DFT results

Within r2SCAN, a neutral N interstitial (N_i) in intermetallic TaNi7 in P-6m2, hexagonal (24-site supercell, μ_Ta at the Ta-rich limit) is found to have an E_form of 0.27 eV.
Within HSE06, Y8C4Bi in C2/m is found to have a calculated VBM–CBM gap of 0.00 eV.